Simulation summary

Compound	Symmetry	Case	Theory	Result
TlCdBrF2	P4mm	-	rev-vdW-DF2	density 5.96 g/cm³; decomposition energy ΔE_d (compound minus competing phases) 44 meV atom⁻¹
orthorhombic CsRbCu2O2	No. 38	-	r²SCAN+rVV10	density 4.33 g/cm³; decomposition energy ΔE_d (compound minus competing phases) 17 meV atom⁻¹; cohesive energy (E_coh) 3.66 eV per atom
(NO2)(ClF2)	P2/m	-	r²SCAN+D4	density 2.23 g/cm³; decomposition energy ΔE_d (compound minus competing phases) 23 meV atom⁻¹
rhombohedral Al2SnO(BO3)2	No. 148	-	r²SCAN+rVV10	density 3.08 g/cm³; decomposition energy ΔE_d (compound minus competing phases) 147 meV atom⁻¹; cohesive energy (E_coh) 6.25 eV per atom
rhombohedral MnPtO3	No. 161	-	r²SCAN+rVV10	density 9.06 g/cm³; decomposition energy ΔE_d (compound minus competing phases) 283 meV atom⁻¹; cohesive energy (E_coh) 4.80 eV per atom
LiCdP	P63mc	-	DFT (r2SCAN)	density 4.41 g/cm³; cohesive energy (E_coh) 2.52 eV per atom
rhombohedral KBS2	No. 167	-	r²SCAN+rVV10	density 1.97 g/cm³; decomposition energy ΔE_d (compound minus competing phases) -43 meV atom⁻¹; cohesive energy (E_coh) 4.36 eV per atom
tetragonal Ta2Zn	No. 139	no spin	DFT (r2SCAN)	density 14.20 g/cm³; cohesive energy (E_coh) 5.70 eV per atom; electronic density of states at the Fermi level N(E_F) 1.083 per eV per atom
tetragonal ScRu2Al	No. 123	-	DFT (r2SCAN)	density 7.72 g/cm³; decomposition energy ΔE_d (compound minus competing phases) 8 meV atom⁻¹; cohesive energy (E_coh) 5.68 eV per atom; electronic density of states at the Fermi level N(E_F) 0.87 per eV per atom
hexagonal TiPd3	No. 194	-	DFT (r2SCAN)	density 10.32 g/cm³; decomposition energy ΔE_d (compound minus competing phases) 14 meV atom⁻¹; cohesive energy (E_coh) 4.89 eV per atom; electronic density of states at the Fermi level N(E_F) 0.46 per eV per atom
orthorhombic LaAu3In3Sn	No. 25	-	DFT (r2SCAN)	density 10.31 g/cm³; cohesive energy (E_coh) 3.60 eV per atom; electronic density of states at the Fermi level N(E_F) 0.383 per eV per atom
monoclinic Ge(NH2)2	No. 15	-	r²SCAN+rVV10	density 2.63 g/cm³; decomposition energy ΔE_d (compound minus competing phases) 69 meV atom⁻¹; cohesive energy (E_coh) 3.53 eV per atom
monoclinic Na2BeSiO4	No. 8	-	DFT (r2SCAN)	density 2.81 g/cm³; cohesive energy (E_coh) 5.37 eV per atom
rhombohedral Li9Al3B16	No. 166	-	DFT (r2SCAN)	density 1.81 g/cm³; cohesive energy (E_coh) 4.60 eV per atom; electronic density of states at the Fermi level N(E_F) 0.197 per eV per atom
monoclinic HgCd3S4	No. 12	-	r²SCAN+rVV10	density 5.86 g/cm³; cohesive energy (E_coh) 2.66 eV per atom
cubic NaCuH3	No. 221	-	DFT (PBE)	density 3.45 g/cm³; decomposition energy ΔE_d (compound minus competing phases) 54 meV atom⁻¹; cohesive energy (E_coh) 2.31 eV per atom; electronic density of states at the Fermi level N(E_F) 0.12 per eV per atom
rhombohedral LiMoN2	No. 160	-	DFT (PBE)	density 5.58 g/cm³; decomposition energy ΔE_d (compound minus competing phases) 30 meV atom⁻¹; cohesive energy (E_coh) 5.13 eV per atom; electronic density of states at the Fermi level N(E_F) 0.69 per eV per atom
LiScTeSe	P3m1	-	r²SCAN+rVV10	density 4.25 g/cm³; decomposition energy ΔE_d (compound minus competing phases) 64 meV atom⁻¹; cohesive energy (E_coh) 4.31 eV per atom
tetragonal TlLaMo2O8	No. 82	-	DFT (r2SCAN)	density 5.97 g/cm³; decomposition energy ΔE_d (compound minus competing phases) 22 meV atom⁻¹; cohesive energy (E_coh) 5.76 eV per atom
tetragonal Pt2CdZn	No. 139	-	DFT (r2SCAN)	density 15.06 g/cm³; cohesive energy (E_coh) 3.94 eV per atom; electronic density of states at the Fermi level N(E_F) 0.243 per eV per atom
cubic Mg2PdZn	No. 225	-	DFT (r2SCAN)	density 5.60 g/cm³; decomposition energy ΔE_d (compound minus competing phases) 54 meV atom⁻¹; cohesive energy (E_coh) 2.67 eV per atom; electronic density of states at the Fermi level N(E_F) 0.28 per eV per atom
cubic NiSiTe	No. 216	-	DFT (r2SCAN)	density 6.44 g/cm³; decomposition energy ΔE_d (compound minus competing phases) 489 meV atom⁻¹; cohesive energy (E_coh) 3.69 eV per atom; electronic density of states at the Fermi level N(E_F) 0.16 per eV per atom
monoclinic KFeSe2	No. 15	-	DFT (r2SCAN)	density 3.73 g/cm³; decomposition energy ΔE_d (compound minus competing phases) -56 meV atom⁻¹; cohesive energy (E_coh) 3.57 eV per atom
rhombohedral BaSrNH	No. 166	-	r²SCAN+rVV10	density 4.66 g/cm³; cohesive energy (E_coh) 3.58 eV per atom
hexagonal CsNb9S18	No. 187	-	DFT (r2SCAN)	density 3.19 g/cm³; decomposition energy ΔE_d (compound minus competing phases) 8 meV atom⁻¹; cohesive energy (E_coh) 5.27 eV per atom
monoclinic Ag5Ba2YS6	No. 12	-	DFT (r2SCAN)	density 5.58 g/cm³; decomposition energy ΔE_d (compound minus competing phases) -16 meV atom⁻¹; cohesive energy (E_coh) 4.12 eV per atom
monoclinic CsSb2F7	No. 5	-	DFT (r2SCAN)	density 4.22 g/cm³; decomposition energy ΔE_d (compound minus competing phases) 18 meV atom⁻¹; cohesive energy (E_coh) 3.83 eV per atom
rhombohedral CsNi3HgSe2	No. 166	-	DFT (r2SCAN)	density 6.22 g/cm³; decomposition energy ΔE_d (compound minus competing phases) 65 meV atom⁻¹; cohesive energy (E_coh) 3.32 eV per atom; electronic density of states at the Fermi level N(E_F) 0.35 per eV per atom
rhombohedral TlInO2	No. 166	-	DFT (r2SCAN)	density 9.43 g/cm³; decomposition energy ΔE_d (compound minus competing phases) 70 meV atom⁻¹; cohesive energy (E_coh) 3.88 eV per atom
TcP3	Pnma	-	DFT (r2SCAN)	density 4.76 g/cm³; decomposition energy ΔE_d (compound minus competing phases) 217 meV atom⁻¹; cohesive energy (E_coh) 4.41 eV per atom
hexagonal HfAuBe	No. 189	-	DFT (r2SCAN)	density 13.19 g/cm³; cohesive energy (E_coh) 4.92 eV per atom; electronic density of states at the Fermi level N(E_F) 0.533 per eV per atom
orthorhombic NaLiBr2	No. 26	-	DFT (r2SCAN)	density 2.66 g/cm³; decomposition energy ΔE_d (compound minus competing phases) 53 meV atom⁻¹; cohesive energy (E_coh) 3.05 eV per atom